First-principles data

Compound; Space group; Case; Theory; Remark; Surface energy [J/m2]; measured
(11-20)-oriented Ni2SSe surface; P-6m2; 5.4 Å thick; PBE; -; 0.43; -
Ge4Si3C; P3m1; (11-20) surface, 9.5 Å film; PBE+rVV10L; doubtful: it includes the strain energy of another functional's geometry; 0.84; -
(10-10)-oriented MgAl surface; R-3m; 4.4 Å thick; MACE-MPA-0 (machine-learned potential); -; 0.76; -
(1 1 1)-oriented LaIn3 surface; Pm-3m; 5.4 Å thick; PBE; doubtful: it includes the strain energy of another functional's geometry; 0.71; -
(0 0 1)-oriented CoRu surface; Cmcm; 9.8 Å thick; MACE-MPA-0 (machine-learned potential); -; 2.56; -
(11-20)-oriented CoAgAs4 surface; R-3m; 6.3 Å thick; MACE-MPA-0 (machine-learned potential); -; 0.38; -
(1 1 0)-oriented B2 VFe surface; -; 8.0 Å thick; PBEsol; -; 2.65; -
Co2NiSi6; Immm; (100) surface, 3.8 Å film; PBEsol; doubtful: it includes the strain energy of another functional's geometry; 1.91; -
(0 0 1)-oriented ε-cobalt monosilicide surface; -; 8.8 Å thick; RPBE; doubtful: it includes the strain energy of another functional's geometry; 1.67; -
(1 0 1)-oriented cadmium indium selenide surface; I-42m; 10.6 Å thick; PET-MAD-S 1.6 (machine-learned potential); -; 0.48; -
(1 1 0)-oriented VPtNi surface; Pmmm; 4.3 Å thick; PBE; doubtful: it includes the strain energy of another functional's geometry; 2.07; -
(0 0 1)-oriented lacunar spinel V4GaS8 surface; F-43m; 9.7 Å thick; PBE; -; 0.27; -
(1 0 0)-oriented Mn2NiSi surface; I-4m2; 5.4 Å thick; MACE-MPA-0 (machine-learned potential); -; 2.13; -
(0 1 0)-oriented MgZn2O3 surface; Imm2; 14.7 Å thick; PBE; -; 0.90; -
(11-20)-oriented Hg5S3Te2 surface; R3m; 8.8 Å thick; r2SCAN; -; 0.08; -
(1 1 0)-oriented CsCl-type YCu surface; -; 9.7 Å thick; PBE; doubtful: it includes the strain energy of another functional's geometry; 1.05; -
Sn4As3; R-3m; (10-11) surface, 3.6 Å film; PBE; -; 0.48; -
Mg4Sb2O; I4/mmm; (001) surface, 21.6 Å film; MACE-MPA-0 (machine-learned potential); -; 0.39; -
(1 0 1)-oriented Th2Ag surface; I4/mcm; 11.3 Å thick; r2SCAN+SOC; doubtful: it includes the strain energy of another functional's geometry; 1.29; -
InGaN2; Cm; (010) surface, 6.7 Å film; PET-OMat-S (machine-learned potential); -; 1.31; -
(0001)-oriented hafnium monocarbide surface; P63/mmc; 4.6 Å thick; PET-MAD-S 1.6 (machine-learned potential); -; 1.67; HfC (phase not stated): mean surface energy 2.13 J/m² (1723 K, multiphase equilibrium)
(0 0 1)-oriented rutile germania surface; -; 7.2 Å thick; PBE; doubtful: it includes the strain energy of another functional's geometry; 2.02; -
(0001)-oriented α-titanium surface; P63/mmc; 18.3 Å thick; PET-MAD-S 1.6 (machine-learned potential); -; 2.20; Ti (P63/mmc): mean surface energy 1.7 J/m²
TaNbC2; R-3m; (11-20) surface, 7.9 Å film; PET-OMat-S (machine-learned potential); -; 2.84; -
(0001)-oriented Li5Sn2 surface; R-3m; 6.6 Å thick; PBE; -; 0.67; -
(11-20)-oriented titanium(II) sulfide surface; P-6m2; 9.7 Å thick; LDA; doubtful: it includes the strain energy of another functional's geometry; 2.13; -
(11-20)-oriented Ga4AlP2As3 surface; R3m; 3.9 Å thick; PET-OMat-S (machine-learned potential); -; 0.51; -
(0 1 0)-oriented lanthanum yttrium oxide surface; C2/m; 5.7 Å thick; PBEsol; -; 1.30; -
(1 0 0)-oriented CeCo2Si2 surface; I4/mmm; 7.8 Å thick; PET-OMat-S (machine-learned potential); -; 1.65; -
(1 1 1)-oriented tungsten surface; -; 4.6 Å thick; CHGNet 0.3.0 (machine-learned potential); -; 3.00; W (Im-3m): mean surface energy 2.9 J/m² (crystal-vapour)
Ga2PAs; P3m1; (11-20) surface, 5.9 Å film; PBE+D3(BJ); doubtful: it includes the strain energy of another functional's geometry; 0.86; -
CoPtAl2; P4/mmm; (110) surface, 4.2 Å film; SevenNet-0 (machine-learned potential); -; 1.65; -